Simulation summary

When a surface Mo atom (bonded to O and 10 Mo, and to O of the adsorbate; 1.0 Å below the adsorbate-free surface's top heavy atom) beside reacted Hf(OtBu)4 (split into C12H27HfO3 (on O) and C4H9O (on Mo)) on p(2×1)-O/Mo(110) (0.5 ML, threefold hollow) (adsorbed at a surface density of 0.55 × 10¹⁴ per cm²) is calculated with PBEsol ΔSCF on r2SCAN+rVV10 geometries (remark: its lab check passed, but had no case like this; other products may be lower), the binding energy of the Mo 3d5/2 photoemission line (zero at the Fermi level, calibrated using one measured line) is 228.22 eV and the Mo 3d5/2 CLS relative to the substrate component is 0.33 eV.